DFT results

Pt4SSe6Te (space group P3m1, no. 156) was studied in PBE+D3(BJ), where its density of states within about 0.4 eV of the Fermi energy equals 0.279 states/eV per atom.
A neutral Ge vacancy (site 4 of 9) in Ge9Sn (space group R3m) (30-atom cell) was studied in r²SCAN, where its density of states within about 0.4 eV of the Fermi energy equals 0.213 states/eV per atom.
CoCuGe2 (space group Pmn2_1, no. 31) was studied in AM05, where its density of states within about 0.4 eV of the Fermi energy equals 0.431 states/eV per atom.
Ba3CaRu2O9 (space group P-3m1) was studied in AM05 (remark: doubtful), where its density of states within about 0.4 eV of the Fermi energy equals 0.563 states/eV per atom.
Within GGA-PBE, AuNi3Sn4 (space group P2/m, no. 10) is found to have a density of states within about 0.4 eV of the Fermi energy of 0.473 states/eV per atom.
WCu5 (space group P6322) was studied in r²SCAN, where its density of states within about 0.4 eV of the Fermi energy equals 0.636 states/eV per atom.
Sb substituting for Ge in Si7Ge (space group R3) (1 in 4) was studied in LDA, where its density of states within about 0.4 eV of the Fermi energy equals 0.180 states/eV per atom.
palladosilicide (Pd2Si) was studied in GGA-PBE, where its density of states within about 0.4 eV of the Fermi energy equals 0.213 states/eV per atom.
Within GGA-PBE, copper replacing ruthenium (Cu_Ru) in RuNiAl2 (space group P4/mmm, no. 123) (1 out of 8) is found to have a density of states within about 0.4 eV of the Fermi energy of 0.370 states/eV per atom.
Within GGA-PBEsol, a sheet of WVSe4 (remark: doubtful) is found to have a density of states within about 0.4 eV of the Fermi energy of 0.488 states/eV per atom and a degree of spin polarisation around E_F of -15.08 %.
A neutral titanium vacancy (V_Ti) in ZrTiN2 (space group R-3m, no. 166) (32-atom simulation cell) was studied in GGA-PBEsol, where its density of states within about 0.4 eV of the Fermi energy equals 0.318 states/eV per atom.
A neutral gold antisite on the antimony site (Au_Sb) in aurostibite (AuSb2) (24-atom simulation cell) was studied in GGA-PBE, where its density of states within about 0.4 eV of the Fermi energy equals 0.451 states/eV per atom.
WTi5C6 (space group C2/m, no. 12) was studied in GGA-PBE, where its density of states within about 0.4 eV of the Fermi energy equals 0.267 states/eV per atom.
Tungsten replacing molybdenum (W_Mo) (site 3 of 3) in TiMoN2 (space group C2/m, no. 12) (1 out of 8) was studied in GGA-PBEsol, where its density of states within about 0.4 eV of the Fermi energy equals 0.355 states/eV per atom.
Within GGA-PBE, calcium replacing yttrium (Ca_Y) in YHfC4 (space group Pmmm, no. 47) (Ca doping level: 25%) is found to have a density of states within about 0.4 eV of the Fermi energy of 0.211 states/eV per atom.
Within GGA-PBEsol, TiRuO4 (space group P-42_1m, no. 113) is found to have a density of states within about 0.4 eV of the Fermi energy of 0.493 states/eV per atom.
Phosphorus replacing carbon (P_C) in Nb3CN2 (space group P-6m2, no. 187) (1 out of 4) was studied in GGA-PBE (remark: doubtful: the average over energy may be far from the value at the Fermi level itself, and can even change the other way), where its density of states within about 0.4 eV of the Fermi energy equals 0.367 states/eV per atom.
Ta substituting for W in WMoTe4 (space group P21/m) (1 in 4) was studied in rVV10, where its density of states within about 0.4 eV of the Fermi energy equals 0.358 states/eV per atom.
Within TPSS, NiAs-type PtSn (space group P63/mmc) is found to have a density of states within about 0.4 eV of the Fermi energy of 0.380 states/eV per atom.
Within r²SCAN+SOC, arsenic replacing selenium (As_Se) (next to 3 Ga) in ScInGa2Se6 (space group P-3m1, no. 164) (1 out of 18) is found to have a density of states within about 0.4 eV of the Fermi energy of 0.254 states/eV per atom.
Within r²SCAN+rVV10, TaPtSe4 (space group P-3m1) is found to have a density of states within about 0.4 eV of the Fermi energy of 0.305 states/eV per atom.
Within GGA-PBE, molybdenum replacing niobium (Mo_Nb) in TiNbSi2 (space group Immm, no. 71) (1 out of 8) is found to have a density of states within about 0.4 eV of the Fermi energy of 0.525 states/eV per atom.
Within LDA, a neutral tungsten vacancy (V_W) (next to 2 Ge and 8 Si) in W3Ge2Si4 (space group Fmm2, no. 42) (27-atom simulation cell) is found to have a density of states within about 0.4 eV of the Fermi energy of 0.189 states/eV per atom.
Within GGA-PBE, a neutral Ru vacancy in RuPdSi4 (space group R-3m) (24-atom cell) is found to have a density of states within about 0.4 eV of the Fermi energy of 0.354 states/eV per atom.
A neutral sulfur vacancy (V_S) in Nb2SC MAX phase (32-atom simulation cell) was studied in GGA-PBEsol, where its density of states within about 0.4 eV of the Fermi energy equals 0.451 states/eV per atom.
Within WC, phosphorus replacing germanium (P_Ge) (site 7 of 8) in Pb3Ge8C (space group Pm, no. 6) (P doping level: 12.5%) is found to have a density of states within about 0.4 eV of the Fermi energy of 0.347 states/eV per atom.
Within GGA-PBEsol, hafnium replacing scandium (Hf_Sc) in hexagonal Laves phase ScOs2 (1 out of 12) is found to have a density of states within about 0.4 eV of the Fermi energy of 0.897 states/eV per atom.
Within GGA-PBEsol, N substituting for O in Zr3O (space group P6322) (1 in 6) is found to have a density of states within about 0.4 eV of the Fermi energy of 0.712 states/eV per atom.
Within r²SCAN, a neutral aluminum antisite on the germanium site (Al_Ge) in SrAlGe (space group P-6m2, no. 187) (24-atom simulation cell) is found to have a density of states within about 0.4 eV of the Fermi energy of 0.351 states/eV per atom.
Within GGA-PBE, Hf2Ti2C3N (space group R3m, no. 160) is found to have a density of states within about 0.4 eV of the Fermi energy of 0.189 states/eV per atom.
Lutetium replacing yttrium (Lu_Y) in C15 YAl2 (1 out of 8) was studied in GGA-PBE (remark: doubtful), where its density of states within about 0.4 eV of the Fermi energy equals 0.502 states/eV per atom.
Within GGA-PBEsol, Ti2SiGe (space group C2/m, no. 12) (biaxially strained by +2.4% in the ordered crystal's own (001) plane) is found to have a density of states within about 0.4 eV of the Fermi energy of 0.620 states/eV per atom.